Computed values

gaseous ReS, name: rhenium monosulfide by ωB97X-D3(BJ) (remark: a ground state's spin is unsure) -> Re-S internuclear distance 2.113 Å
gaseous ReS2⁺, triplet, cation of: rhenium disulfide by ωB97X-D3(BJ) (remark: a ground state's spin is unsure) -> distance from the rhenium centre to a ligand sulfur atom 2.039 Å, θ_S-Re-S 110 °
gaseous ReS⁻, quintet, anion of: rhenium monosulfide by ωB97X-D3(BJ) -> Re-S internuclear distance 2.144 Å
gaseous ReS3⁻, singlet, anion of: rhenium trisulfide by ωB97X-D3(BJ) -> distance from the rhenium centre to a ligand sulfur atom 2.106 Å, θ_S-Re-S 120 °